First-principles data

transition-state theory on rev-vdW-DF2//r2SCAN+rVV10 (no better than guessing on published processes) run on clean Mo(110) vs. amorphous HfO2 with 6.7 OH/nm², initial uptake of MoO2Br2 with no inhibitor, p_precursor = 10 Pa (remark: this method missed its lab check on sticking probabilities; first steps on ideal surfaces, not a film's selectivity; one patch of a glass that a learned potential made; this approach missed its lab check on selectivity; uptake on Mo(110) may be too high) finished: log10 of the uptake rate on Mo(110) over that on HfO2 (250 °C) = 0.0, log10 of the uptake rate on Mo(110) over that on HfO2 (400 °C) = 0.4